crystal & symmetry & system & method & result \\
\hline
NbW3 & Immm & - & GGA-PBEsol & volume 16.1 Å³ per atom \\
K2Mg2Si2O7 & P-31m & at 1.5 GPa & SCAN0 & calculated smallest direct gap 8.380 eV \\
ZnSnTe2 & R-3m & - & WC & density of states within about 0.2 eV of the Fermi level 0.212 states/eV per atom \\
SnGeTe & #129 & - & MACE-MPA-0 (machine-learned potential) & lowest optical phonon at the zone centre (negative if imaginary) 23.18 cm⁻¹ \\
NaAg₂YCl₆ & #148 & - & TM & calculated band gap 3.33 eV \\
BaSrAsI & R3m & - & GGA-PBEsol & lowest optical phonon at the zone centre (negative if imaginary) 57.24 cm⁻¹ \\
Sn₇Si & #160 & - & GGA-PBEsol & volume 32.9 Å³ per atom \\
MgTiCuZn & F-43m & at 15 GPa & WC & density of states within about 0.2 eV of the Fermi level 0.488 states/eV per atom; mean Fermi velocity 4.377 10⁵ m/s \\